Calculated properties

[DFT (r2SCAN)] Ni3Pt [Pnma]: G = 89.2 GPa, elastic modulus (E) = 235 GPa, Poisson ratio = 0.31, ρ = 12.8 g/cc, B = 210 GPa, AU = 0.14
[r²SCAN+rVV10] Ba1 Bi1 Pd1 [P-6m2]: G = 17.3 GPa, elastic modulus (E) = 46.7 GPa, Poisson ratio = 0.35, ρ = 8.06 g/cc, B = 47.1 GPa, AU = 0.63
[DFT (r2SCAN)] Ag1 Au2 La4 Pt1 [R-3m]: G = 12.3 GPa, elastic modulus (E) = 34.9 GPa, Poisson ratio = 0.42, ρ = 9.84 g/cc, B = 71.1 GPa, AU = 1.6
[DFT (r2SCAN)] Ni1 Ru1 Si1 [Pnma]: G = 103 GPa, elastic modulus (E) = 272 GPa, Poisson ratio = 0.32, ρ = 8.79 g/cc, B = 259 GPa, AU = 0.12
[DFT (r2SCAN)] Al3 Mn2 V1 [P4mm]: G = 70.4 GPa, elastic modulus (E) = 170 GPa, Poisson ratio = 0.21, ρ = 4.74 g/cc, B = 95.6 GPa, AU = 1.6
[r²SCAN+rVV10] Ba2 Ge1 S4 [P21/m]: G = 18.5 GPa, elastic modulus (E) = 47.2 GPa, Poisson ratio = 0.27, ρ = 4.13 g/cc, B = 33.4 GPa, AU = 1.3; vs observed: Ba2 Ge1 S4 (orthorhombic, Pnma): density = 4.185 g/cm³ (calculated from X-ray cell)
[DFT (r2SCAN)] Ge3 Mg2 Ni4 Zn1 [P-4m2]: G = 20.8 GPa, elastic modulus (E) = 59.0 GPa, Poisson ratio = 0.42, ρ = 6.45 g/cc, B = 112 GPa, AU = 2.4
[DFT (r2SCAN)] V8Al [I4/mmm]: G = 54.0 GPa, elastic modulus (E) = 144 GPa, Poisson ratio = 0.33, ρ = 5.84 g/cc, B = 140 GPa, AU = 0.10
[DFT (r2SCAN)] Ca1 Pt2 Zn2 [I4/mmm]: G = 37.3 GPa, elastic modulus (E) = 100 GPa, Poisson ratio = 0.35, ρ = 10.2 g/cc, B = 104 GPa, AU = 0.19
[r²SCAN+rVV10] C4H8Cl3MoO2 [P-1]: G = 7.6 GPa, elastic modulus (E) = 19.3 GPa, Poisson ratio = 0.26, ρ = 2.28 g/cc, B = 13.3 GPa, AU = 1.3
[DFT (r2SCAN)] Cd2 Tb1 [P6/mmm]: G = 35.1 GPa, elastic modulus (E) = 88.5 GPa, Poisson ratio = 0.26, ρ = 8.76 g/cc, B = 59.4 GPa, AU = 0.44
[DFT (r2SCAN)] Al3 La2 Ni2 [C2/m]: G = 40.9 GPa, elastic modulus (E) = 105 GPa, Poisson ratio = 0.29, ρ = 5.71 g/cc, B = 82.1 GPa, AU = 0.56
[DFT (r2SCAN)] Cu1 Hf1 Mo1 Ti1 [P4mm]: G = 46.8 GPa, elastic modulus (E) = 127 GPa, Poisson ratio = 0.36, ρ = 9.82 g/cc, B = 146 GPa, AU = 0.13
[DFT (r2SCAN)] Nb1 O6 Ti1 Y1 [P21/c]: G = 79.2 GPa, elastic modulus (E) = 205 GPa, Poisson ratio = 0.29, ρ = 5.12 g/cc, B = 160 GPa, AU = 0.23
[DFT (r2SCAN)] Y3Mg3AgAl2 [P-62m]: G = 39.4 GPa, elastic modulus (E) = 97.5 GPa, Poisson ratio = 0.24, ρ = 3.93 g/cc, B = 61.3 GPa, AU = 0.74
[DFT (r2SCAN)] Ir2 N1 Zr4 [Fd-3m]: G = 79.4 GPa, elastic modulus (E) = 210 GPa, Poisson ratio = 0.32, ρ = 10.6 g/cc, B = 196 GPa, AU = 0.16
[r²SCAN+rVV10] La2As [I4/mmm]: G = 38.8 GPa, elastic modulus (E) = 96.6 GPa, Poisson ratio = 0.24, ρ = 6.84 g/cc, B = 62.4 GPa, AU = 0.13
[r²SCAN+U] In1 O5 P1 V1 [P-1]: G = 66.3 GPa, elastic modulus (E) = 167 GPa, Poisson ratio = 0.26, ρ = 4.93 g/cc, B = 110 GPa, AU = 0.59
[DFT (r2SCAN)] Ag3 Ca2 Mg1 [P63/mmc]: G = 20.5 GPa, elastic modulus (E) = 54.3 GPa, Poisson ratio = 0.32, ρ = 5.20 g/cc, B = 50.4 GPa, AU = 0.37
[DFT (r2SCAN)] Co1 Pt2 Sn4 [R-3m]: G = 40.6 GPa, elastic modulus (E) = 108 GPa, Poisson ratio = 0.33, ρ = 10.7 g/cc, B = 106 GPa, AU = 0.36
[DFT (r2SCAN)] Fe5 Si3 Zr1 [P4/mmm]: G = 79.5 GPa, elastic modulus (E) = 206 GPa, Poisson ratio = 0.29, ρ = 6.45 g/cc, B = 166 GPa, AU = 1.9
[DFT (r2SCAN)] Mo1 Se4 Ti4 [I4/m]: G = 57.5 GPa, elastic modulus (E) = 144 GPa, Poisson ratio = 0.25, ρ = 6.20 g/cc, B = 94.7 GPa, AU = 0.63
[DFT (r2SCAN)] CaPdAlSi2 [I-4m2]: G = 56.4 GPa, elastic modulus (E) = 143 GPa, Poisson ratio = 0.27, ρ = 4.35 g/cc, B = 101 GPa, AU = 0.28
[DFT (r2SCAN)] Ga3 Rh2 Sr1 [Cmcm]: G = 45.1 GPa, elastic modulus (E) = 118 GPa, Poisson ratio = 0.31, ρ = 7.46 g/cc, B = 99.0 GPa, AU = 0.66
[r²SCAN+U] FeGeF6 [P-1]: G = 22.9 GPa, elastic modulus (E) = 55.4 GPa, Poisson ratio = 0.21, ρ = 4.12 g/cc, B = 27.5 GPa, AU = 3.2
[DFT (r2SCAN)] Cs2 Na1 O4 V1 [P21/m]: G = 16.5 GPa, elastic modulus (E) = 42.9 GPa, Poisson ratio = 0.30, ρ = 4.32 g/cc, B = 35.7 GPa, AU = 1.1
[r²SCAN+U] Co3 Mg1 O6 [C2]: G = 81.6 GPa, elastic modulus (E) = 204 GPa, Poisson ratio = 0.25, ρ = 5.04 g/cc, B = 125 GPa, AU = 1.2
[DFT (r2SCAN)] O12 Sc2 Se4 Sr1 [P-1]: G = 22.6 GPa, elastic modulus (E) = 58.3 GPa, Poisson ratio = 0.29, ρ = 3.95 g/cc, B = 41.9 GPa, AU = 2.1
[DFT (r2SCAN)] F6 Ir1 K1 [R-3]: G = 10.0 GPa, elastic modulus (E) = 25.8 GPa, Poisson ratio = 0.29, ρ = 4.91 g/cc, B = 20.1 GPa, AU = 0.48
[DFT (r2SCAN)] Nb3W4Mo [P4/mmm]: G = 99.5 GPa, elastic modulus (E) = 264 GPa, Poisson ratio = 0.33, ρ = 13.9 g/cc, B = 258 GPa, AU = 0.27
[r²SCAN+U] Nb2 Ni1 O6 [C2/m]: G = 89.1 GPa, elastic modulus (E) = 231 GPa, Poisson ratio = 0.29, ρ = 5.55 g/cc, B = 180 GPa, AU = 1.5
[DFT (r2SCAN)] Cu2CdGeTe2S2 [Fmm2]: G = 24.3 GPa, elastic modulus (E) = 64.3 GPa, Poisson ratio = 0.32, ρ = 5.47 g/cc, B = 60.6 GPa, AU = 0.84